First-principles data

formula & space group & system & functional & remark & result \\
\hline
SnV(PO$_4$)$_2$ & P2$_1$/m, #11 & - & r²SCAN+U & - & mean-field ordering temperature 12 K \\
Y$_2$FeNi$_9$ & Cmmm, #65 & - & r²SCAN + spin-orbit coupling & - & yttrium orbital moment m$_{orb}$ for S ∥ a -0.005 μ_B; iron orbital moment m$_{orb}$ for S ∥ a 0.051 μ_B; Y orbital magnetic moment (spin quantization axis along c) -0.006 μ_B; Fe orbital magnetic moment (spin quantization axis along c) 0.055 μ_B \\
Gd$_3$Mg$_3$PtGe$_2$ & P$\bar{6}$2m, #189 & - & r2SCAN & - & asymmetry parameter of the electric field gradient at Gd 0.14 \\
ThBrCl & P3m1, #156 & - & r²SCAN+rVV10 & - & net spin moment 0.0 Bohr magnetons per atom \\
SrFe$_6$Ge$_6$ & P6/mmm, #191 & - & r²SCAN + spin-orbit coupling & - & anisotropy constant K -0.58 MJ/m³; E$_{MAE}$ -0.12 meV per magnetic atom \\
RbBiMnCl$_6$ & P$\bar{3}$1c, #163 & - & r²SCAN + spin-orbit coupling & - & Mn orbital magnetic moment (spin quantization axis along c) 0.005 μ_B; orbital moment μ$_L$ of Mn with magnetisation parallel to [1 $\bar{1}$ 0] 0.006 μ_B \\
BaNiAs & P63/mmc & - & r²SCAN + spin-orbit coupling & - & anisotropy constant K 0.13 MJ/m³; E$_{MAE}$ 0.057 meV per magnetic atom \\
BaYCuSeS$_2$ & Cmcm, #63 & - & r²SCAN + spin-orbit coupling & - & intrinsic carrier density at 600 K 1.7e+14 per cm³ \\
LuTa$_6$Cl$_{18}$ & R$\bar{3}$, #148 & - & r²SCAN+rVV10 & - & V/N 24 A^3/atom \\
SrNiF$_6$ & R$\bar{3}$m, #166 & hole carriers & HSE06 + spin-orbit coupling & - & maximum power factor divided by relaxation time at 300 K 9.0 ×10¹⁰ W/(m K² s); maximum power factor divided by relaxation time at 600 K 19 ×10¹⁰ W/(m K² s); maximum power factor divided by relaxation time at 900 K 23 ×10¹⁰ W/(m K² s) \\
GeP$_7$ & P2$_1$/c, #14 & - & r2SCAN & - & E_above_hull 79 meV atom⁻¹ \\
CrAg$_8$ & I4/mmm, #139 & - & r²SCAN + spin-orbit coupling & - & anisotropy constant K -0.0005 MJ/m³; E$_{MAE}$ -0.0005 meV per magnetic atom \\
NiIrGa & C2/m & - & r2SCAN & - & iridium electric field gradient (V$_{zz}$) 14.0 ×10²¹ V/m²; asymmetry parameter of the electric field gradient at Ir 0.26; absolute value of the nuclear quadrupole coupling constant of iridium 277 MHz; highest NQR transition frequency for Ir 140 MHz \\
ZrMnSi & P-62m & - & r²SCAN + spin-orbit coupling & - & Zr orbital magnetic moment (spin quantization axis along c) -0.014 μ_B; Mn orbital magnetic moment (spin quantization axis along c) 0.010 μ_B; zirconium orbital moment m$_{orb}$ for S ∥ a -0.013 μ_B; manganese orbital moment m$_{orb}$ for S ∥ a 0.010 μ_B \\
CuCdGaS$_3$ & Cm, #8 & N-for-S substitution (N$_{\mathrm{S}}$), 2a (0.15, 0, 0.87) & HSE06 & further charges may be stable & trap level E$_t$ − E$_v$ (0/−1) 0.07 eV; trap depth E$_c$ − E$_t$ (0/−1) 1.35 eV \\
TiMn & Fd$\bar{3}$m, #227 & - & r2SCAN & - & average Ti Bader charge 0.66 e; average Mn Bader charge -0.66 e \\